DFT results

DFT (PBEsol) gives diffusion of the Ti self-interstitial along the coincidence interface of C54 TiSi2(001) with Si-terminated 3C-SiC(111) (matched at 3:7 surface cells, rotated by 10.7°, SiC strained by 1.6% and 1%, with a the shortest axis and c the longest) (remark: the same calculation in r2SCAN missed its lab check; an idealized interface; may depend on the cell's width; the defect's lowest form includes an antisite, and might come apart; not relaxed in its magnetic state) a ΔE_seg (reference: same defect in bulk TiSi2, negative = segregation favored) of -1.91 eV.
r2SCAN meta-GGA predicts that diffusion of the Si vacancy along the metastable form of the coincidence interface of C54 TiSi2(001) with N-terminated wurtzite AlN(000-1) (matched at 4:9 surface cells, rotated by 0.1°, AlN strained by 2.5% and 1.9%, with a the shortest axis and c the longest) (remark: this method missed its lab check; an idealized interface; the clean interface may be only metastable) has a ΔE_seg (reference: same defect in bulk TiSi2, negative = segregation favored) of -2.54 eV.